Computed values

Within DFT (r2SCAN), a Si_Al-Zr_Al pair in α-aluminum oxide [R3̄c] (in the q = 0 charge state) (remark: such values missed their lab check) is found to have an initial-state O 1s core-level binding-energy shift relative to the perfect crystal, averaged over 3 atoms 1.9 Å from the defect center of -0.78 eV, an initial-state O 1s core-level binding-energy shift relative to the perfect crystal, averaged over 3 atoms 2.5 Å from the defect center of 0.90 eV and an initial-state O 1s core-level binding-energy shift relative to the perfect crystal, averaged over 3 atoms 3.1 Å from the defect center of -0.37 eV. Within DFT (r2SCAN), Nb on Zr's site next to interstitial O in monoclinic ZrO2 [P21/c] (charge -1) (remark: such values missed their lab check) is found to have an initial-state O 1s core-level binding energy shift relative to the pristine crystal for an atom 3.5 Å from the defect center (higher value of 2 inequivalent site types at that distance) of -0.08 eV, an initial-state O 1s core-level binding-energy shift relative to the perfect crystal, averaged over 2 atoms 4.1 Å from the defect center of -0.29 eV, a defect-induced change in the 1s binding energy of one oxygen atom 4.9 Å from the center of the defect (initial-state model, relative to the perfect crystal) of -0.25 eV and a defect-induced change in the 1s binding energy of one oxygen atom 5.0 Å from the center of the defect (initial-state model, relative to the perfect crystal) of -0.37 eV.